Computed values

Formula & Space group & Case & Theory & Remark & Result & experiment \\
\hline
NbWO$_{4}$ & #22 & - & revPBE & - & volume 11.7 Å³ per atom & - \\
PbBi & P4/mmm & (110) surface, 9.8 Å film & PBEsol & - & work function 3.78 eV & - \\
FeB-type HfSi(1 0 0) surface & - & 3.4 Å slab & PBE & - & density of states within about 0.2 eV of the Fermi level 0.870 states/eV per atom & - \\
SrMg$_{2}$Ag & #123 & - & r²SCAN & - & density of states within about 0.4 eV of the Fermi level 0.545 states/eV per atom & - \\
GeSi$_{3}$O$_{8}$ & #65 & neutral Ge-on-Si antisite (Ge$_\text{Si}$) (site 2 of 2), 24-atom supercell, referenced to the pure elements & PBEsol & doubtful: it includes the strain energy of another functional's geometry & defect formation energy 3.10 eV & - \\
TiNbAlC & P-3m1 & (11-20) surface, 4.6 Å film & r²SCAN & - & density of states within about 0.2 eV of the Fermi level 0.645 states/eV per atom & - \\
Rh2CdPb3 & Fmm2 & - & PBE & without LO-TO splitting & top optical phonon 174 cm⁻¹ & - \\
In6SbAs2P3 & P31m & Sn substituting for In (next to 2 As, 1 P and 1 Sb), 1 in 18 & PET-OMat-S (machine-learned potential) & - & substitution energy 0.31 eV & - \\
HfO2 & P42/nmc & (100) surface, 5.4 Å film & LDA & - & ionization potential 5.04 eV & - \\
Cs₂H₂SeSO₈ & Pc & - & SevenNet-0 (machine-learned potential) & - & shear modulus (Hill average) 5.38 GPa; Young's modulus (Hill average) 14.18 GPa; highest zone-centre vibration of the computed cell 2674 cm⁻¹; energy of mixing from CsHSO4 and CsHSeO4 in the P21/c structure 1.620 meV/atom; Poisson's ratio (Hill average) 0.319; longitudinal speed of sound in a polycrystal 2.491 km/s & - \\
AlGaMgS4 & R3m & sheet, 1 layer & vdW-DF-C09 & doubtful: it includes the strain energy of another functional's geometry & energy of formation -1.00 eV per atom & - \\
Pb$_{2}$GeSiO$_{8}$ & #82 & - & LDA & - & calculated band gap 0.00 eV & - \\
Mg$_{2}$SSe(11-20) surface & #156 & 10.4 Å slab & revTPSS & - & calculated smallest direct gap 3.309 eV & - \\
In$_{2}$AlN$_{3}$ & #156 & Si substitutional on Al (Si$_\text{Al}$), on 1 of 4 sublattice sites & PBE & doubtful: it includes the strain energy of another functional's geometry & substitution energy 1.47 eV & - \\
GeSi$_{2}$N$_{4}$ & #6 & Al substitutional on Ge (Al$_\text{Ge}$) (site 1 of 2), on 1 of 4 sublattice sites & PBEsol & doubtful: the moment doesn't fit the electron count, so bands are partly filled on this k-mesh & calculated widest gap near the Fermi level 3.743 eV; calculated gap between filled and empty levels 0.000 eV & - \\
Mn & #225 & neutral interstitial Mn (Mn$_\text{i}$), 27-atom supercell, referenced to the pure elements & SevenNet-l3i5 (machine-learned potential) & - & defect formation energy 3.87 eV & - \\
Ga$_{2}$PAs & #26 & - & PET-MAD-S 1.6+D3(BJ) (machine-learned potential) & - & energy of formation -0.46 eV per atom & - \\
Ti$_{4}$HgPbC$_{2}$(11-20) surface & #187 & 7.8 Å slab & PBEsol & - & work function 3.68 eV & - \\
In$_{2}$TeSe & #160 & Bi substitutional on Se (Bi$_\text{Se}$), on 1 of 7 sublattice sites & r²SCAN+D3(BJ) & - & lattice constant a 4.220 Å; lattice constant c 25.75 Å; mean distance from the doped site to its 3 nearest neighbours 2.876 Å; change in volume per atom 0.963 % & - \\
Ga$_{4}$N$_{3}$P & #156 & Cd substitutional on Ga (Cd$_\text{Ga}$) (site 2 of 4), on 1 of 16 sublattice sites & r²SCAN+rVV10 & - & density of states within about 0.4 eV of the Fermi level 0.050 states/eV per atom & - \\
Ti$_{2}$N$_{2}$O(1 1 0) surface & #36 & 20.5 Å slab & PBE & - & electron affinity 2.56 eV & - \\
wurtzite HgTe & P63mc & (10-10) surface, 4.0 Å film & HSE03 & - & calculated smallest direct gap 1.443 eV & bulk HgTe (zincblende, F-43m): band gap 0.0 eV (298 K, zero-gap, direct) \\
HfZr & #164 & - & PBEsol & - & density 10.29 g/cm³; mean distance to the nearest neighbour 2.931 Å; lattice constant a 4.945 Å; lattice constant c 6.167 Å; mean distance from Zr to its 11 nearest neighbours 3.145 Å; mean distance from Hf to its 11 nearest neighbours 3.144 Å & - \\
WMoS$_{2}$Te$_{2}$ & #187 & - & rev-vdW-DF2 & - & lattice constant a 3.335 Å; lattice constant c 13.29 Å & - \\
In$_{5}$AlAs$_{2}$P$_{4}$ & #25 & - & PBEsol & - & volume 25.4 Å³ per atom & - \\
LaAg$_{2}$(1 1 0) surface & #74 & 10.0 Å slab & r²SCAN+SOC & - & density of states within about 0.2 eV of the Fermi level 0.791 states/eV per atom & - \\
In$_{3}$GaN$_{4}$(11-20) surface & #160 & 5.2 Å slab & r²SCAN & - & calculated band gap 0.75 eV & - \\
Hf$_{2}$ZrTi$_{2}$S$_{10}$ & #5 & - & rev-vdW-DF2 & doubtful: it includes the strain energy of another functional's geometry & energy of formation -1.66 eV per atom & - \\
W$_{3}$MoSi$_{8}$ & #10 & neutral C interstitial defect (C$_\text{i}$), 24-atom supercell, referenced to the pure elements & AM05 & doubtful: it includes the strain energy of another functional's geometry & defect formation energy 4.53 eV & - \\
Co$_{3}$Pd & #44 & - & MACE-MPA-0 (machine-learned potential) & - & shear modulus (Hill average) 85.42 GPa; Young's modulus (Hill average) 222.2 GPa; Poisson's ratio (Hill average) 0.301; longitudinal speed of sound in a polycrystal 5.575 km/s; transverse speed of sound in a polycrystal 2.975 km/s; elastic Debye temperature 430.0 K & - \\
InBGa$_{4}$Al$_{6}$Sb$_{12}$ & #8 & - & TPSS & doubtful & mean electron mass 0.09 electron masses & - \\
In$_{4}$AsPN$_{2}$ & #111 & - & PBEsol & - & volume 20.6 Å³ per atom & - \\